Computed values

formula	space group	case	theory	remark	result
beta-Ga2O3	#12	vacancy on the O sublattice, charge state +2, on the threefold O site next to two tetrahedrally coordinated Ga atoms	r²SCAN	a lower structure may have been missed; this charge state may not be the stable one	shortest vacancy–Ga distance 2.16 angstrom; vacancy–Ga distance (2nd to 3rd nearest Ga atoms) 2.63 angstrom
amorphous Zr61Ni39 with one added Cu atom	-	starting positions at the largest voids, after relaxation, mean over sites	PBEsol on r2SCAN geometries	not checked against measurements; a learned potential made the glass; some hops end in hardly any well	E_sol at the saddle point of the easiest hop, referenced to bulk Cu 0.69 eV